Computed values

r2SCAN+D4+SOC gives delafossite CuInO2 [R-3m] (+3.6% shear strain between [0001] and [1-100]) an E(ε) − E(0) of 0.984 meV/atom and a tangential stress of 0.646 GPa.
DFT (PBEsol) gives KInS [P21/m] (+3% biaxial strain in the (001) plane) an E(ε) − E(0) of 3.992 meV/atom and a mean in-plane stress σ∥ (positive = tensile) of 0.697 GPa.
PET-OMAD-S+D3(BJ) (machine-learned potential) predicts that pyrochlore lutetium dititanate [Fd-3m] (+1% uniaxial strain along [001], other dimensions held) has an E(ε) − E(0) of 1.612 meV/atom and a uniaxial tensile stress (negative in compression) of 4.523 GPa.
mBEEF gives rhombohedral aluminium carbide [R-3m] (+2.25% shear strain between [1-100] and [0001]) an E(ε) − E(0) of 2.143 meV/atom and a tangential stress of 2.696 GPa.
vdW-DF2 predicts that InN [F-43m] (+0.8% biaxial strain in the (001) plane) has an E(ε) − E(0) of 0.748 meV/atom and a mean in-plane stress σ∥ (positive = tensile) of 0.931 GPa.
PET-OMAD-S (machine-learned potential) predicts that zinc-blende GaSb [F-43m] (+1.2% shear strain between [001] and [110]) has an E(ε) − E(0) of 0.446 meV/atom and a tangential stress of 0.419 GPa.
PET-MAD-S 1.6 (machine-learned potential) gives chalcopyrite CuInS2 [I-42d] (-3% biaxial strain in the (100) plane, other dimensions held) an E(ε) − E(0) of 19.02 meV/atom and a mean in-plane stress σ∥ (positive = tensile) of -5.155 GPa.
PET-OMat-S (machine-learned potential) gives wolframite-type ScTaO4 [P2/c] (-3% uniaxial strain along [010]) an E(ε) − E(0) of 5.902 meV/atom and a uniaxial tensile stress (negative in compression) of -5.285 GPa.